hcp Ru(0001) / D022 Al3Ti(112) junction, listed from the bottom up, matched at 13:3 surface cells, strained by up to 2%, each crystal's close-packed rows turned from the last one's by 21° | PBEsol + Landauer transport (remark: the same calculation in r2SCAN missed its lab check on sharp joins of pure metals; an idealized interface) | area-normalized resistance: 1.62 fΩ m² | mean electron reflection probability for incidence from the lower Ru: 79.5 % | average reflection probability of electrons arriving from the overlying Al3Ti: 32.5 % | G/A (Landauer): 0.3457 ×10¹⁵ S/m²
isolated system of one neutral arsenic atom and one neutral yttrium atom, lowest electronic state found | scalar-relativistic r²SCAN | E_HOMO at R = 1.3 Å: -3.37 eV | E_HOMO at R = 1.4 Å: -2.96 eV | E_HOMO at R = 1.5 Å: -3.30 eV | E_HOMO at R = 1.6 Å: -3.68 eV | E_HOMO at R = 1.8 Å: -3.70 eV | E_HOMO at R = 2 Å: -3.86 eV
zinc blende AlN with Sc on 29.2% of the cation sites, stress-free, one quasi-random Al34Sc14N48 cell | DFT (r2SCAN) (remark: not checked against measurements) | total energy relative to the wurtzite structure: 105.9 meV per formula unit
Al on Hf's site in free-standing monolayer 1T-HfS2 | hybrid DFT (HSE06) | most stable charge state for EF at midgap: -1 e | most positive stable charge state: 1 e | q_min (stable charge states): -1 e
zinc-blende-type GaN alloyed with Er at a cation fraction of 50%, stress-free, one quasi-random Ga24Er24N48 cell | DFT (LDA) (remark: not checked against measurements) | lattice constant a: 4.789 Å
anatase (titanium dioxide), Co in an interstitial position, in the lowest form on its migration path | DFT-PBEsol (remark: a rival form or path lies close; the supercell may bias an open shell's anisotropy; not checked against measurements) | minimum eigenvalue of the elastic dipole tensor P(q = +3), electron chemical potential at the VBM (positive for a defect that expands the host): 10.5 eV | elastic dipole P_mid (intermediate eigenvalue, positive for outward expansion of the crystal), charge +3, EF = VBM: 13.4 eV | maximum eigenvalue of the elastic dipole tensor Pij for q = +3 and EF = E_VBM (positive = expansive): 14.5 eV
subsurface F_i in CoSi2(111) (Si termination), the most weakly bound atom of an adsorbed layer of 4.0 F atoms/nm² (2 per cell), with the others left on the surface, most stable site up to 2.58 Å deep | rev-vdW-DF2 (remark: metastable, as a structure with a displaced host atom lies lower) | largest atomic displacement in the host lattice caused by all the cell's fluorine atoms together: 1.20 Å | total strain energy of the substrate in the simulation cell, arising from all its F atoms: 2.38 eV
fragmentation of a free Be(OH) molecule into Be⁺ + OH⁻ by inelastic electron scattering | B2GP-PLYP-D3(BJ)//ωB97X-D3(BJ) (remark: not checked against measurements) | minimum energy thermochemically required for the reaction at 0 K: 11.88 eV